Calculated properties

Task: estimate the PET-OMAD-S (machine-learned potential) result for YCaS2 in P6_3/mmc.
Answer: polycrystalline shear modulus in the Voigt-Reuss-Hill approximation 37.63 GPa, Hill Young's modulus EH 96.64 GPa, elastic stiffness constant C11 112.9 GPa, elastic stiffness constant C12 48.82 GPa, elastic stiffness constant C13 56.00 GPa and elastic stiffness constant C33 125.7 GPa

Task: estimate the HSEsol+SOC result for AgPd3 in Pmm2.
Answer: theoretical energy gap 0.00 eV

Q: What does r2SCAN+SOC give for Cu2NiCo in I-4m2?
A: The theoretical energy gap is 0.00 eV.

Task: estimate the r2SCAN+D3(BJ) result for Ac4N2TeSeI2 in Cm.
Answer: formation enthalpy -1.93 eV/atom

Q: What does HSE06 give for AlZr2B6 in R-3m?
A: The mean density of states in a window of roughly ±0.4 eV centred on EF is 0.131 states/eV per atom.

Q: What does r2SCAN give for NiPtCo4 in P6/mmm (pressurized to 3 GPa)?
A: The lowest zone-centre optic mode frequency (negative when imaginary) is -68.42 1/cm.

Q: What does HSE06 give for AcNaPH in P4/nmm?
A: The theoretical energy gap is 1.75 eV.

Task: estimate the r2SCAN result for hafnium dioxide (HfO2) in Pca2_1 (remark: without LO-TO splitting).
Answer: maximum zone-center phonon frequency (no LO-TO splitting) 742 1/cm
In experiments on HfO2 (monoclinic, P21/c), the highest zone-centre phonon is 774 cm⁻¹ (highest Raman-active mode, Raman spectroscopy).